gaseous RuH(CO), name: carbonylhydridoruthenium | ωB97X-D3(BJ) | zero-point energy: 0.395 eV
gaseous AlCl3(NCMe)⁺, doublet, cation of: (acetonitrile)trichloroaluminium | ωB97X-D3(BJ) | zero-point energy: 1.426 eV
gaseous SbOBr3⁻, doublet, anion of: tribromooxoantimony | ωB97X-D3(BJ) | zero-point energy: 0.118 eV | lowest harmonic wavenumber: 20 cm-1 | highest harmonic wavenumber: 851 cm-1
gaseous SnOI⁺, singlet, rearranged, cation of: iodooxotin | ωB97X-D3(BJ) | zero-point energy: 0.084 eV
gaseous SH(OiPr), name: hydrido(isopropoxo)sulfur | ωB97X-D3(BJ) | zero-point energy: 2.946 eV
gaseous SiH2(NEt2)2, name: bis(diethylamino)silane (BDEAS) | ωB97X-D3(BJ) | zero-point energy: 8.131 eV
gaseous As(CF3)⁺, doublet, rearranged, cation of: (trifluoromethyl)arsenic | ωB97X-D3(BJ) | zero-point energy: 0.355 eV | lowest harmonic wavenumber: 111 cm-1 | highest harmonic wavenumber: 1481 cm-1
gaseous ZrCl(NMe2), name: chloro(dimethylamido)zirconium | ωB97X-D3(BJ) (remark: a ground state's spin is unsure) | zero-point energy: 2.256 eV
gaseous OsMe⁺, quintet, cation of: methylosmium | ωB97X-D3(BJ) | zero-point energy: 0.944 eV | lowest harmonic wavenumber: 579 cm-1 | highest harmonic wavenumber: 3130 cm-1
gaseous Si(OMe)3⁻, singlet, anion of: trimethoxosilicon | ωB97X-D3(BJ) | zero-point energy: 3.423 eV
gaseous Ru(C2Me2)(CO)3⁻, doublet, anion of: (2-butyne)tricarbonylruthenium | ωB97X-D3(BJ) | zero-point energy: 2.983 eV
gaseous Ga(iPr), name: isopropylgallium | ωB97X-D3(BJ) | zero-point energy: 2.500 eV